rev-vdW-DF2 run on clean Ru(0001), ordered monolayer of the alkyne C6H10 (R-C≡CH → RCC* + ½ H2, R = butyl), 4.54 molecules/nm², 2 per cell finished: number of tail bonds in the gauche conformation = 0 per cell, average number of bonds between adsorbate and surface, Nb = 6 per molecule, bond length ⟨r(C_mol–Ru_surf)⟩ = 2.20 Å
HSE06 run on HfO2 (Pca21), Ni migration by the interstitial mechanism, path: the lowest for long-range travel along one line, charge +2 (remark: the supercell may bias an open shell's anisotropy; not checked against measurements) finished: lowest principal value of the migration dipole tensor, P_saddle − ⟨P_ground⟩ with the ground state averaged over its orientations (positive when it dilates the lattice) = -12.3 eV, intermediate principal component of the activation elastic dipole, saddle point minus orientation-averaged ground state (positive if it expands the crystal) = -2.0 eV, maximum eigenvalue of the elastic dipole difference P_saddle − ⟨Pgs⟩, with ⟨ ⟩ the average over orientations (positive = expansive) = 12.6 eV
HSE06 on r2SCAN geometries run on amorphous In-Zn oxide (In:Zn = 1:3), O atom (bonded to 1 In and 3 Zn; 3.02 Å from the defect) at an O vacancy holding one H (charge +1; as H on metal; the missing O was bonded to 2 In and 2 Zn; nearest metals In at 2.1 Å, Zn at 2.2 Å, In at 2.5 Å, Zn at 2.7 Å and Zn at 2.7 Å) (remark: such values missed their lab check; a learned potential made the glass) finished: C_Q (e²qQ/h) of ¹⁷O = 1.13 MHz
GGA-PBEsol run on adsorbed Ru monomer on two Ru monolayers grown pseudomorphically on Rh(111) (remark: the added element's arrangement is assumed) finished: closest Ru separation at the diffusion saddle point (lowest-barrier hop) = 2.31 Å, vertical distance above the clean surface's outermost atom at the saddle of the minimum-barrier hop = 1.80 Å, q_Bader at the saddle point of the easiest hop = -0.05 e, adatom spin moment magnitude (Hirshfeld) at the lowest-barrier hopping saddle point = 0.00 μ_B
rev-vdW-DF2//r2SCAN+rVV10 run on SiO₂(0001) (α-quartz, 9.7 geminal SiOH/nm²), etch step (*O)2SiF2 + H2O(g) + H2O(g) → (*O)SiF2(OH) + *OH + H2O(g) (H2O breaking the Si-O back bond, with a second H2O as the proton's relay), in-plane cell area of 1.44 nm² (remark: r2SCAN+rVV10 missed its lab check on barriers) finished: energy barrier from the adsorbed reactants to the transition state = 1.36 eV, E(TS) − E(separated reactants) = 0.19 eV, reverse barrier from the adsorbed products = 0.70 eV
RPBE//rev-vdW-DF2 run on reaction cyclo[CH(Si)CHCHCHCH]* → (Cp)* + Si* on Si-terminated ZrSi2(021) (axes c < a < b) (remark: not checked against measurements) finished: reaction energy E_rxn, non-interacting separate adsorbates = 0.11 eV
r²SCAN run on amorphous In-Ga-Zn oxide (In:Ga:Zn = 1:2:1), In atom (bonded to 5 O; 2.83 Å from the defect) at interstitial H (charge -1; as H on metal; nearest metals Ga at 1.5 Å, Ga at 2.7 Å, In at 2.8 Å, Ga at 3.0 Å and Ga at 3.0 Å) (remark: such values missed their lab check, which had only other elements; a learned potential made the glass; usually not the lowest form at this charge; includes a lasting rearrangement of the glass) finished: ¹¹⁵In quadrupole coupling C_Q (eQV_zz/h) = -234 MHz, η (EFG) = 0.36
transition-state theory on rev-vdW-DF2//r2SCAN+rVV10 run on (2×2) N-adatom reconstruction of InN(0001) (otherwise H-covered), reaction NH2* + H* → NH3(g) (recombinative desorption) at an adatom and the nearest rest atom (N-H and In-NH2), surface supercell of 1.30 nm² (remark: r2SCAN+rVV10 missed its lab check on barriers; the products lie above the transition state) finished: log10 of the rate coefficient for crossing the barrier, in s⁻¹, at 400 °C = 1.1, log10 of the rate coefficient for crossing the barrier, in s⁻¹, at 550 °C = 3.3, log10 of the rate coefficient for crossing the barrier, in s⁻¹, at 700 °C = 4.8
r²SCAN run on centrosymmetric orthorhombic (Pbcn) ZrO₂ with Sn dopants on 25% of the metal sites, zero external stress, random alloy modelled by one Zr₂₄Sn₈O₆₄ SQS (remark: not checked against measurements) finished: total energy difference with respect to the polar Pca2_1 polymorph = -17.5 meV per formula unit
GGA-PBEsol run on Zr₅CSb₃ (P6₃/mcm), r²SCAN geometry finished: product of bulk resistivity and electron mean free path for current along a, with constant mean free path = 32.6 ×10⁻¹⁶ Ω m², ρ₀λ product along c (constant mean free path approximation) = 15.7 ×10⁻¹⁶ Ω m², ρ0λ from the directionally averaged conductivity in the constant-mean-free-path approximation = 24.0 ×10⁻¹⁶ Ω m²
r²SCAN run on F on O's site in amorphous In-Ga-Zn oxide (In:Ga:Zn = 3:1:1), at an O site originally bonded to Ga at 2.00 Å, In at 2.19 Å, In at 2.32 Å, In at 2.34 Å (remark: a learned potential made the glass; not checked against measurements; one site in one model) finished: reaction energy Er for occupying the vacant O site from ½F₂ (charge state going from 0 to +1, electron chemical potential at the CBM, negative if downhill) = -5.80 eV, reaction energy Er for occupying the vacant O site from ½F₂ (charge state going from +2 to +1, electron chemical potential at the CBM, negative if downhill) = -4.74 eV
GGA-PBEsol run on wurtzite Al0.75Sc0.25N with Ga on 8.33% of the cation sites, (0001) film at +1% biaxial strain, one quasi-random Al32Sc12Ga4N48 cell, uniform polarization reversal through the layered hexagonal structure (remark: the same calculation in r2SCAN+rVV10 missed its lab check; real films switch at far lower fields) finished: intrinsic coercive field for forward switching, from the steepest slope of the energy path = 20.7 MV/cm, Ec (intrinsic, max. path slope, backward) = 20.1 MV/cm
vdW-DF2 run on MgCp2 adsorbed on bare Cu(111), coverage 1.14 per nm², reacted: split into MgC5H5 (on Cu) and C5H5 (on Cu), 5 Mg-C bonds opened (remark: the same calculation in r2SCAN+rVV10 missed its lab check; other products may be lower) finished: E_ads for reactive adsorption from the gas phase (negative if exothermic) = -0.64 eV
DD-r2SCAN run on beta-Si₃N₄ (P6₃/m), interstitial O atom (Oᵢ), total spin moment of 1 μB in the +1 charge state and 0 μB in the 0 charge state, with a metastable structure in the 0 charge state (remark: from an extrapolated curve; such barriers missed their lab check, and real ones can be far lower) finished: classical hole capture barrier at charge 0 from the configuration coordinate diagram = 0.03 eV
r2SCAN-D4//ωB97X-D3(BJ) run on gas-phase reaction MoOCl4 + Si(OH)(CH3)(OSiH3)2 → MoO(OSi(CH3)(OSiH3)2)Cl3 + HCl, second reactant: a molecular model of a silanol beside a methyl; surface modeled: a low-k organosilicate (remark: not checked against measurements) finished: enthalpy barrier at 298 K with respect to the free reactants on the singlet potential energy surface = -8.4 kJ/mol
scalar-relativistic Hartree-Fock run on an isolated pair of neutral Ag and Te atoms, lowest electronic state found, spin-unrestricted (remark: unlike r2SCAN's) finished: net unpaired electron count at an internuclear distance of 0.45 Å = 3, net unpaired electron count at an internuclear distance of 0.5 Å = 3
r2SCAN ΔSCF on r2SCAN+rVV10 geometries run on bare Ge(100) in the p(2×2) buckled-dimer reconstruction, Cl atom (bonded to Ge of the surface) of reacted SiCl4 (split into Cl3Si (on Ge) and Cl (on Ge)), at a coverage of 0.78/nm² (remark: not checked against measurements; other products may be lower) finished: ΔBE(Cl 2p3/2) vs. Cl bonded to Si in SiCl₄(g) = -3.64 eV, Cl 2p3/2 binding-energy shift excluding final-state relaxation, relative to Cl bound to Si in gaseous SiCl₄ = -1.23 eV, Cl 2p3/2 core-level shift minus its initial-state part, relative to Cl bonded to Si in gas-phase SiCl₄ = -2.41 eV
HSE06 ΔSCF on r2SCAN+rVV10 geometries run on clean GaN(10-10), N atom (bonded to 2 H and C, and to Ga of the surface; donating an H bond to N) of intact adsorbed aniline, at a coverage of 1.01/nm² (remark: its lab check passed, but had no case like this) finished: N 1s binding energy (referenced to the vacuum level of the adsorbate-free surface, calibrated to one measured line) = 405.80 eV, N 1s binding energy shift relative to the substrate peak = 4.01 eV
r²SCAN run on amorphous InGaO_x (In/Ga = 1/1), O atom (bonded to 2 In and 1 Ga; 2.94 Å from the defect) at an O vacancy (charge +2; the missing O was bonded to 2 In and 1 Ga; nearest metals In at 2.2 Å, In at 2.4 Å, Ga at 2.8 Å, Ga at 3.1 Å and Ga at 3.4 Å) (remark: such values missed their lab check; a learned potential made the glass; includes a lasting rearrangement of the glass) finished: C_Q (e²qQ/h) of ¹⁷O = 6.01 MHz, η (EFG) = 0.36
ωB97M-V//ωB97X-D3(BJ) run on VBr⁺ + Br dissociation pathway of isolated VBr₂⁺ (remark: not checked against measurements) finished: dissociation energy (T = 0 K) = 2.34 eV
r2SCAN with semicore states run on amorphous oxide with a metal composition of In:Ga:Zn = 3:1:2, O atom (bonded to 4 In at 2.15 to 2.27 Å), defect-free, melt-quenched sample 3 (remark: such values missed their lab check; a learned potential made the glass) finished: C_Q (e²qQ/h) of ¹⁷O = 3.44 MHz
GGA-PBEsol run on polar orthorhombic (Pca21) Hf0.5Zr0.5O2 with Ca on 3.12% of the cation sites and compensating vacancies on 1.56% of the O sites, (001) film at 0% biaxial strain, one quasi-random Zr16Hf15CaO63 cell, uniform polarization reversal through the tetragonal structure (remark: the same calculation in r2SCAN+rVV10 missed its lab check; real films switch at far lower fields) finished: intrinsic coercive field for forward switching, from the steepest slope of the energy path = 10.3 MV/cm, Ec (intrinsic, max. path slope, backward) = 8.3 MV/cm
r2SCAN-D4//ωB97X-D3(BJ) run on gas-phase reaction Si(CH3)3(N(CH3)2) + SiCl(OSiH3)3 → SiCl(CH3)3 + Si(OSiH3)3(N(CH3)2), second reactant: a molecular model of a chloride; surface modeled: silica (remark: not checked against measurements) finished: ΔHr(T = 298 K) = -30.5 kJ/mol
transition-state theory on optB88-vdW//r2SCAN+rVV10 run on bare Pt(111), reaction MoOF4 → MoF4* + O*, 1.07 nm² cell, gas at 10 Pa (remark: r2SCAN+rVV10 missed its lab check on sticking probabilities; its electronic state is in doubt; the product can fall back, so it assumes a further step that takes 1 s; with estimated vibrations) finished: log10(r_net / s⁻¹) per site at 150 °C, competing reactions neglected = -15.9, log10(r_net / s⁻¹) per site at 250 °C, competing reactions neglected = -15.2, log10(r_net / s⁻¹) per site at 350 °C, competing reactions neglected = -14.6, log10(r_net / s⁻¹) per site at 450 °C, competing reactions neglected = -14.2
DD-RSH-CAM run on α-Al2O3 (R-3c), Pd on Al's site finished: zero-phonon energy for electron capture at a centre of charge 0 = 5.67 eV, relaxation energy E_rel (electron capture, initial charge 0) = 1.62 eV, average phonon energy for electron capture in charge state 0 = 92 meV, lower bound on the Huang–Rhys factor S for electron capture in charge state 0 = 17.7, classical barrier for nonradiative electron capture in the 0 charge state = 2.52 eV, luminescence peak if a centre of charge 0 captures an electron radiatively = 4.05 eV
r2SCAN ΔSCF on r2SCAN+rVV10 geometries run on clean TiN(100), Cl atom (bonded to Ti of the surface) of reacted ClF3 (split into Cl (on Ti) and 3 × F (on Ti)), at a coverage of 0.86/nm² (remark: its lab check passed, but had no case like this; other products may be lower) finished: Cl 2p3/2 binding energy (referenced to the Fermi level, calibrated to one measured line) = 197.94 eV
scalar-relativistic Hartree-Fock run on isolated neutral Cl–Os diatomic system, lowest-energy spin-unrestricted solution found (remark: unlike r2SCAN's) finished: net unpaired electron count at an internuclear distance of 1.1 Å = 3, net unpaired electron count at an internuclear distance of 1.4 Å = 3, net unpaired electron count at an internuclear distance of 2 Å = 5
GGA-PBEsol run on TaN (Fm-3m), O randomly substituted for N, defect-to-lattice-site ratio 12.0:100, corresponding to 24% of the nitrogen positions (remark: the perfect host distorts too; the lattice partly rebuilt itself on relaxing; a cell changed shape, which a film might not allow) finished: shortest O–O distance = 2.36 Å, closest O···N contact = 2.43 Å, closest O···Ta contact = 1.95 Å, shortest N–N distance = 2.56 Å, closest N···Ta contact = 2.00 Å, shortest Ta–Ta distance = 2.58 Å
scalar-relativistic PBE0 run on isolated neutral Se–Tl diatomic system, most stable electronic state found, E = 0 for the dissociated atoms (remark: not checked against measurements) finished: E_int at R = 0.8 Å = 612.1 eV, E_int at R = 0.9 Å = 375.8 eV, E_int at R = 1 Å = 232.9 eV
r2SCAN on HSE06 geometries run on diamond cubic Si (Fd-3m), B on Si's site next to interstitial Co, charge 0, spin 1, about C3v symmetry, nucleus: Co with 1 B at 2.17 Å and 9 Si at 2.44 to 2.79 Å, part of the defect and with the most spin (remark: transition-metal guests' couplings missed their lab check; the orbital term is left out, and may be large; in a test radical the isotropic part was over 25% off the all-electron value) finished: isotropic hyperfine coupling constant of ⁵⁹Co = -97.8 MHz, anisotropic ⁵⁹Co hyperfine parameter b (A∥ = a + 2b) = 4.38 MHz
LDA on PBEsol geometries run on Ti3Al (P63/mmc), randomly placed Ti atoms on Al sites, 6.2 per 100 lattice sites, or 25% of the Al sites finished: DOS at EF = 0.71 states/(eV atom)
harmonic transition-state theory on optB88-vdW//rev-vdW-DF2 run on the reaction Mo(C6H6)2* → Mo(cyclo[CCHCHCHCHCH])(C6H6)* + H* on Mo(110) precovered with 4.6 O per nm², 1.75 nm² cell (remark: the same calculation in rev-vdW-DF2 missed its lab check on clean surfaces' barriers; may be too fast, as any rise to the separated fragments isn't counted) finished: decadic logarithm of the forward rate coefficient in s⁻¹ at 200 °C = 6.6, decadic logarithm of the forward rate coefficient in s⁻¹ at 300 °C = 7.8, decadic logarithm of the forward rate coefficient in s⁻¹ at 400 °C = 8.6